With HSE06, we obtain for interstitial Au in monoclinic HfO2 [P21/c] (net spin 1 μB at charge 0 and 0 μB at charge -1) (remark: one charge is never the lowest (negative U); the host also self-traps holes; such energies were too low in their lab check) a vertical emission energy for radiative hole capture at charge state -1 of 1.96 eV and a vertical hole photoionization energy of the defect in charge state 0 of 4.77 eV.